Calculated properties

crystal	symmetry	system	method	remark	result
Mg3Cu2As2Te	P4/mmm	-	TPSS	-	DOS near EF (about ±0.4 eV) 0.325 states/eV per atom
Ga3SeS2	-	2D form	PBE	-	enthalpy of mixing from the two-dimensional end members GaSe and GaS of the same structure type 3.142 meV atom⁻¹
Hf3As2S3	P-62m	-	PBE	-	DOS near EF (about ±0.2 eV) 0.155 states/eV per atom; c11 213.4 GPa; c12 95.10 GPa; c13 40.42 GPa; c33 125.6 GPa; c44 -10.77 GPa
Co	-	slab cut parallel to the (0001) plane, ≈8 Å thick, Co → Pd substitution at the outermost Co sites	RPBE	-	vacuum work function 4.73 eV
AgCuS	Pnma	Mn substituting for Cu, 25% Mn	PBE	-	a 8.955 Å; lattice constant b 3.961 Å; cell length c 6.711 Å; ⟨dNN⟩ (dopant site, 3-fold coordination) 2.323 Å; ΔV_atom/V_atom 6.362 %
HfZrO4	No. 14	(001) surface, film thickness 10.8 Å	LDA	doubtful: it includes the strain energy of another functional's geometry	surface energy γ 1.61 J/m2
ScBiAl2O6	No. 146	-	WC	doubtful: it includes the strain energy of another functional's geometry	ΔH_mix relative to BiAlO3 (R3c) and ScAlO3 (R3c) 39.45 meV atom⁻¹
Cu2WP2Cl2	-	neutral P vacancy in a sheet, simulation box of 28 atoms	PBEsol0	doubtful	ionisation energy 5.24 eV
Cu8O2SeS	No. 216	-	PBEsol	doubtful: the cell and its end members may not have kept one structure	ΔH_mix relative to Cu4OS (P-43m) and Cu4OSe (P-43m) 8.563 meV atom⁻¹
Cs2AuCuO2	No. 12	(010) surface, film thickness 5.8 Å	r2SCAN	-	conduction band minimum below the vacuum level 0.81 eV
Cd2SnO4	-	slab cut parallel to the (010) plane, ≈10 Å thick, Cd → Ge substitution at the outermost Cd sites	PBEsol	-	mean distance to the closest neighbouring atom 2.066 Å; height difference Δz between the highest and lowest atoms 8.681 Å
Ni3TeO6	R3	Cl substituting for O (site 2 of 2), 1 in 24	PBEsol	not the ground state	net spin magnetic moment per cell 23.07 Bohr magnetons; highest spin magnetic moment among all atomic sites 1.552 Bohr magnetons